Computed values

Within PBEsol ΔSCF on r2SCAN geometries, V_O in corundum (Al2O3) (charge -2, atom: Al with 3 O at 1.97 to 2.16 Å and 2 Al at 2.48 Å, 1.1 Å from the defect) (remark: such values missed their lab check, which had only other elements) is found to have a change in aluminum 2p binding energy from its perfect-crystal value of -2.81 eV.

Within r2SCAN ΔSCF, C_Al in wurtzite AlN (charge -1, atom: Al with 4 N at 1.88 to 1.96 Å and 1 C at 2.21 Å, 2.2 Å from the defect) (remark: such values missed their lab check, which had only other elements) is found to have a change in aluminum 2p binding energy from its perfect-crystal value of -0.66 eV, an initial-state term of ΔEB(Al 2p) (defective minus perfect crystal) of -0.54 eV and a final-state relaxation contribution to the Al 2p BE shift from the perfect-lattice value of -0.12 eV.

Within r2SCAN ΔSCF on HSE06 geometries, an Al atom (bonded to 4 O at 1.75 to 1.80 Å; 1.6 Å from the defect's centre; 0.9 Å into the amorphous Al2O3 from the interface) at an O vacancy (charge +2; 1.0 Å into the amorphous Al2O3 from the interface) in a stack of all-amorphous HfO2-on-Al2O3 stack (remark: atoms' shifts narrowly missed their lab check; one small model of the interface; includes a wider rearrangement of the stack; the frozen core made Al's shifts 12% off in test molecules) is found to have a change in the same atom's Al 2p binding energy on introducing the defect of 0.71 eV.

F_O in rhombohedral perovskite LaAlO3 (charge +1, atom: Al with 5 O at 1.82 to 1.88 Å and 1 F at 2.02 Å, 2.0 Å from the defect) was studied in HSE06 ΔSCF on r2SCAN geometries (remark: such values missed their lab check, which had only other elements), where its change in aluminum 2p binding energy from its perfect-crystal value equals 0.42 eV.

Within r2SCAN ΔSCF on HSE06 geometries, an Al atom (bonded to 4 O at 1.74 to 1.82 Å; 2.5 Å from the defect's centre; 0.1 Å into the amorphous Al2O3 from the interface) at interstitial H (charge +1; 1.9 Å into the amorphous SiO2 from the interface) in a stack of all-amorphous Al2O3-on-SiO2 stack (remark: atoms' shifts narrowly missed their lab check; one small model of the interface; the frozen core made Al's shifts 12% off in test molecules) is found to have a change in the same atom's Al 2p binding energy on introducing the defect of 1.52 eV.

Within HSE06 ΔSCF, an Al atom (bonded to 3 O at 1.72 to 1.77 Å and 1 N at 1.87 Å; bonded to the added N; 0.5 Å into the amorphous Al2O3 from the interface) at an O vacancy with added NH (charge +2; 1.4 Å into the amorphous InGaZnO4 from the interface) in a stack of all-amorphous Al2O3-on-InGaZnO4 stack (remark: atoms' shifts narrowly missed their lab check; one small model of the interface; includes a wider rearrangement of the stack; the passivant doesn't stay bonded at the defect; the frozen core made Al's shifts 12% off in test molecules) is found to have a change in the same atom's Al 2p binding energy on introducing the defect of 0.60 eV.

An Al atom (bonded to 1 H at 1.80 Å and 5 O at 1.87 to 2.03 Å; bonded to the added H; 4.2 Å into the amorphous Al2O3 from the interface at the N face (000-1) of GaN) at interstitial H (charge -1; 5.0 Å into the amorphous Al2O3 from the interface at the N face (000-1) of GaN) in a stack of Al2O3 layer on the (0001) surface of GaN was studied in HSE06 ΔSCF (remark: atoms' shifts narrowly missed their lab check; one small model of the interface; the glass has partly ordered; the frozen core made Al's shifts 12% off in test molecules), where its change in the same atom's Al 2p binding energy on introducing the defect equals -0.81 eV.

An Al atom (bonded to 3 O at 1.71 to 2.20 Å and 1 N at 1.90 Å; 2.5 Å from the defect's centre; 1.0 Å into the amorphous Al2O3 from the interface at the N face (000-1) of Al0.25Ga0.75N) at an O vacancy (charge +2; 1.1 Å into the amorphous Al2O3 from the interface at the N face (000-1) of Al0.25Ga0.75N) in a stack of Al2O3 layer on the (0001) surface of Al0.25Ga0.75N was studied in r2SCAN ΔSCF on HSE06 geometries (remark: atoms' shifts narrowly missed their lab check; one small model of the interface; the glass has partly ordered; includes a wider rearrangement of the stack; the frozen core made Al's shifts 12% off in test molecules; includes this model's interface dipole; not converged with the cell's size), where its EB(Al 2p) − ⟨EB⟩(Al 2p inside defect-free Al0.25Ga0.75N) equals 2.52 eV.